DFT (LDA) gives a neutral Si vacancy (next to 3 Co and 6 V) in VCoSi (space group #189) (supercell size: 27 atoms, reference: pure elements) (remark: doubtful: it includes the strain energy of another functional's geometry) an E_form of 4.02 eV.

DFT (r2SCAN) predicts that Y2ScAu (space group Imm2) has a lattice constant a of 3.620 Å, a cell length b of 5.176 Å, a c of 11.11 Å, a calculated density of 6.699 g/cm3, a mean nearest-neighbour distance of 2.952 Å and a min. internuclear distance of 2.798 Å.

DFT (r2SCAN) gives Te substituting for Se (site 1 of 2) in Ba4SSe3 (space group Pmmm) (16.7% Te) a theoretical largest spacing between adjacent energy levels near the Fermi level of 2.271 eV and a theoretical energy of the lowest unoccupied state relative to the highest occupied state of 2.271 eV.

r2SCAN+rVV10 gives Se at the O position (site 3 of 3) in zirconium molybdate (space group #12) (1 out of 48) (remark: doubtful: the cells may differ in a second way, such as a distortion that only some of them made, so their differences needn't come from the stated change) a ΔV/V (per-atom volumes) of 10.72 %.

DFT-PBEsol gives a neutral Pt vacancy (3-fold site) in Ca₃Pt₄Si₂ (space group #12) (supercell size: 27 atoms, reference: pure elements) an E_form of 2.29 eV.

DFT (r2SCAN) predicts that the (0 1 0) surface plane of barium zincate (space group #33) (film 7.3 angstroms in thickness) has an ionization potential (IP) of 4.16 eV.

v2-sregTM predicts that the (10-10) surface of Ta2Nb (space group P-3m1) (16.1 Å film) has an E_vac − EF of 3.97 eV.

DFT (r2SCAN) gives Zn2SeO3 (space group Pn-3m) an atomic volume of 12.5 A^3/atom.

DFT (r2SCAN) predicts that the (0 0 1) surface plane of Sr₂IrN₂ (space group #139) (film 6.2 angstroms in thickness) has a mean nearest-neighbour distance of 2.213 Å, a vertical distance between the film's topmost and bottommost nuclei of 3.729 Å and a min. internuclear distance of 1.849 Å.

DFT-PBEsol gives LaAu₃ (space group #194) a density of states within about 0.4 eV of the Fermi energy of 0.398 states/eV per atom.

DFT-PBEsol gives Zn at the Au position (3-fold site) in Sr₂Au₆Ge₃ (space group #157) (1 out of 18) a density of states within about 0.4 eV of the Fermi energy of 0.378 states/eV per atom.

HSEsol gives the (0001) surface plane of tin sesquiselenide (space group #167) (film 13.0 angstroms in thickness) (remark: doubtful: this k-mesh is coarse for a metal) an EA of 4.63 eV.

MS-B86bl predicts that Se substituting for Te (next to 3 Cd and 1 Hg) in MgCd2Hg4Te7 (space group Cm) (1 in 21) (remark: doubtful: it includes the strain energy of another functional's geometry) has a substitution energy E_sub of -0.10 eV.

DFT (r2SCAN) predicts that Sn₂Ni₄SeS₅ (space group #8) has a ΔEf of -0.40 eV/atom.

PET-OMAD-S (machine-learned potential) predicts that Ta₄Re₃Ir (space group #47) has a ΔEf of -0.39 eV/atom.

optB88-vdW gives Ba₂GaSn₆ (space group #225) a theoretical band gap of 0.00 eV.

AM05 gives a neutral Sn vacancy in Zr4GaSnN2 (space group P-6m2) (32-atom cell) a density of states within about 0.4 eV of the Fermi energy of 0.466 states/eV per atom.

hybrid DFT (HSE06) predicts that Zn at the Cd position in Pt₃CdO₆ (space group #65) (1 out of 4) has a theoretical largest spacing between adjacent energy levels near the Fermi level of 1.266 eV and a theoretical energy of the lowest unoccupied state relative to the highest occupied state of 1.266 eV.

DFT-PBEsol predicts that N at the O position (5-fold site) in lithium sodium carbonate (space group #189) (1 out of 18) has a total spin magnetic moment of the cell of 1 μB and a highest spin magnetic moment among all atomic sites of 0.388 μB.

PET-OMat-S (machine-learned potential) gives the (10-11) surface plane of Li₂UN₂ (space group #164) (film 10.5 angstroms in thickness) a surface energy γ of 0.66 J/m^2.

hybrid DFT (HSE06) gives PtPd₄Ni₄ (space group #139) (remark: doubtful: it includes the strain energy of another functional's geometry) a ΔEf of -0.18 eV/atom.

DFT-PBEsol gives SrMgAgAl₂ (space group #44) a ΔEf of -0.23 eV/atom.

DFT-PBEsol predicts that Ge at the Sn position in NiAs-type PtSn (space group #194) (doped with 12.5% germanium) has a density of states within about 0.4 eV of the Fermi energy of 0.383 states/eV per atom.

hybrid DFT (HSE06) gives a two-dimensional structure of germanium telluride (remark: doubtful) an EA of 3.39 eV.

hybrid DFT (HSE06) predicts that neutral As on the P site (site 1 of 6) in Ga₃Al₅P₆As₂ (space group #6) (calculated in a cell of 32 atoms) has a theoretical largest spacing between adjacent energy levels near the Fermi level of 2.054 eV and a theoretical energy of the lowest unoccupied state relative to the highest occupied state of 2.054 eV.

hybrid DFT (HSE06) gives the (1 0 0) surface plane of Rh₄Ni₃Ge (space group #139) (film 3.8 angstroms in thickness) a density of states within about 0.2 eV of the Fermi energy of 0.312 states/eV per atom, a spin polarisation of the electronic states near the Fermi level of -36.29 % and a highest spin magnetic moment among all atomic sites of 1.421 μB.

vdW-DF2 predicts that the (11-20) surface plane of Cd₄ZnSTe₄ (space group #160) (film 8.9 angstroms in thickness) (remark: doubtful: it includes the strain energy of another functional's geometry) has a surface energy γ of 0.23 J/m^2.

hybrid DFT (HSE06) gives Sn₂BiSbTe₅ (space group #8) a theoretical band gap of 0.00 eV.

DFT (r2SCAN) gives a slab cut parallel to the (10-11) plane of CoPt₄ (~7 Å slab cut parallel to {733} of the cubic parent structure, with Pd occupying the outermost Pt sites) a total magnetic moment per atom of 0.63 μB per atom.

DD-RSH-CAM predicts that CsRbAs₃ (space group #69) has a theoretical largest spacing between adjacent energy levels near the Fermi level of 1.324 eV and a theoretical energy of the lowest unoccupied state relative to the highest occupied state of 1.324 eV.

hybrid DFT (HSE06) predicts that the (1 1 0) surface plane of ScZr₃Cu₄ (space group #123) (film 6.8 angstroms in thickness) has a density of states within about 0.2 eV of the Fermi energy of 0.733 states/eV per atom.

vdW-DF2 predicts that ErCoSi₂ (space group #63) has a density of states within about 0.2 eV of the Fermi energy of 1.459 states/eV per atom, a spin polarisation of the electronic states near the Fermi level of -64.02 % and a highest spin magnetic moment among all atomic sites of 2.586 μB.